Calculated properties

At the PET-OMat-S (machine-learned potential) level, tetragonal InMg<sub>2</sub>Rh<sub>3</sub> in P4/mmm shows a formation energy per atom of -0.5 eV atom⁻¹. According to MS2, tetragonal Ca<sub>4</sub>GeSe<sub>5</sub> in I4 (remark: doubtful: it includes the strain energy of another functional's geometry) has a formation energy per atom of -1.7 eV atom⁻¹. According to rMS-RPBEl, hexagonal Ga<sub>4</sub>ZnSr in P6/mmm has a formation energy per atom of -0.3 eV atom⁻¹. According to GGA-PBEsol, tetragonal Ti<sub>2</sub>Ta<sub>2</sub>GeSi in P4mm has a formation energy per atom of -0.6 eV atom⁻¹. At the PET-MAD-S 1.6 (machine-learned potential) level, monoclinic PtPd<sub>3</sub>Ge<sub>4</sub> in Pm shows a formation energy per atom of -0.4 eV atom⁻¹. At the PET-MAD-S 1.6 (machine-learned potential) level, hexagonal CuPd<sub>3</sub> in P6<sub>3</sub>/mmc shows a formation energy per atom of -0.1 eV atom⁻¹. At the BLYP level, hexagonal Al<sub>3</sub>Pt<sub>2</sub>Y in P6/mmm shows a formation energy per atom of -1.1 eV atom⁻¹. At the PET-OMat-S (machine-learned potential) level, La6Sb2Bi3As in C2 shows a formation energy per atom of -1.2 eV atom⁻¹. According to rev-vdW-DF2, orthorhombic Pt<sub>2</sub>MoW in Pmmm has a formation energy per atom of -0.2 eV atom⁻¹. According to GGA-PBEsol, monoclinic Sn<sub>3</sub>SiO<sub>8</sub> in C2 has a formation energy per atom of -1.7 eV atom⁻¹. At the r²SCAN level, monoclinic Bi<sub>2</sub>Ba<sub>2</sub>O<sub>2</sub>S<sub>3</sub> in C2/m shows a formation energy per atom of -1.7 eV atom⁻¹. At the optB88-vdW level, tetragonal Ga<sub>3</sub>In<sub>2</sub>As<sub>5</sub> in I-4m2 (remark: doubtful: it includes the strain energy of another functional's geometry) shows a formation energy per atom of -0.3 eV atom⁻¹. At the DFT-LDA level, orthorhombic Ru<sub>3</sub>NbTa in Cmcm shows a formation energy per atom of -0.1 eV atom⁻¹. At the r2SCAN+D3(BJ) level, monoclinic Al<sub>2</sub>Mg<sub>2</sub>CaN<sub>4</sub> in Cm (remark: doubtful: it includes the strain energy of another functional's geometry) shows a formation energy per atom of -1.3 eV atom⁻¹. According to HSE, cubic SnInSb in F-43m has a formation energy per atom of 0.2 eV atom⁻¹. According to PET-OMAD-S+D3(BJ) (machine-learned potential), monoclinic Mo<sub>2</sub>S<sub>2</sub>SeTe in Cm has a formation energy per atom of -0.8 eV atom⁻¹. According to GGA-PBEsol, TaRhPt in P63/mmc has a formation energy per atom of -0.6 eV atom⁻¹. At the GGA-PBEsol level, rhombohedral BiLi<sub>2</sub>CsBr<sub>6</sub> in R-3 shows a formation energy per atom of -1.4 eV atom⁻¹. At the AM05 level, BaAuSn in P-6m2 (remark: doubtful: it includes the strain energy of another functional's geometry) shows a formation energy per atom of -0.7 eV atom⁻¹. At the GGA-PBEsol level, orthorhombic C<sub>2</sub>SiGe<sub>3</sub> in Imm2 shows a formation energy per atom of 0.8 eV atom⁻¹. According to DFT-LDA, BaCa5HfO8 in Immm has a formation energy per atom of -3.5 eV atom⁻¹. According to PET-OMat-S (machine-learned potential), cubic IrHfLiSi in F-43m has a formation energy per atom of -0.8 eV atom⁻¹. At the OFR2 level, trigonal TiWSi<sub>3</sub>C<sub>5</sub> in P3m1 shows a formation energy per atom of 0.0 eV atom⁻¹. At the BEEF-vdW level, trigonal Pt<sub>2</sub>SSe<sub>3</sub> in P-3m1 (remark: doubtful: it relaxed to a cell whose proportions differ from the given one's by over 8%) shows a formation energy per atom of -0.3 eV atom⁻¹. According to r²SCAN, trigonal Ga<sub>2</sub>Cu<sub>2</sub>ScMg in P-3m1 has a formation energy per atom of -0.4 eV atom⁻¹. According to r²SCAN, monoclinic In<sub>3</sub>Hg<sub>3</sub>As<sub>2</sub>PSe<sub>3</sub> in Cm has a formation energy per atom of -0.3 eV atom⁻¹. At the MS-B86bl level, YLuZrP3 in Cmcm (remark: doubtful: it includes the strain energy of another functional's geometry) shows a formation energy per atom of -1.5 eV atom⁻¹. At the r2SCAN+rVV10 level, monoclinic MgSr<sub>2</sub>I<sub>6</sub> in C2/m shows a formation energy per atom of -1.9 eV atom⁻¹. According to rVV10, Sn4SiGe3Se12 in P1 has a formation energy per atom of -0.3 eV atom⁻¹. At the AM05 level, TaRuAgCu in Pmmm shows a formation energy per atom of 0.1 eV atom⁻¹. At the BLYP level, orthorhombic Co<sub>2</sub>N in Pnnm (remark: doubtful: it includes the strain energy of another functional's geometry) shows a formation energy per atom of 0.2 eV atom⁻¹. According to DFT-LDA, Ga4PSb3 in R3m has a formation energy per atom of -0.2 eV atom⁻¹.